Calculated properties

## a-InGaZnO$_4$ at a low density of 5.53 g/cm³, O atom (bonded to 2 In, 1 Ga and 1 Zn; 3.20 Å from the defect) at an O vacancy (charge 0; the missing O was bonded to 1 In, 1 Ga and 1 Zn; nearest metals Ga at 1.5 Å, Zn at 1.7 Å, In at 2.1 Å, Ga at 2.8 Å and Ga at 3.3 Å)
HSE06 on r2SCAN geometries results
remark: such values missed their lab check; a learned potential made the glass
quadrupole coupling C_Q of ¹⁷O: -2.01 MHz